Calculated properties

compound  symmetry  case  theory  density of states within about 0.4 eV of the Fermi level [states/eV per atom]
Al3AgTi2  P3m1  neutral aluminum-on-silver antisite, 24-site supercell  r²SCAN  0.627
Sc5PSe4  I4/m  selenium-site iodine, 1 of 12 replaced  r²SCAN  0.484
Mo2W4VTa  P-4m2  -  BEEF-vdW  0.477
Ni7Ir3  C2/m  neutral vacant nickel site (site 2 of 4), 30-site supercell  r²SCAN  1.593